## orthorhombic ZrYbSi2(010) slab (space group Amm2, no. 38), 8.2 Å film
GGA-PBE results
electron work function: 3.60 eV

## zinc-blende CdO
GGA-PBEsol results
lattice parameter a: 5.048 Å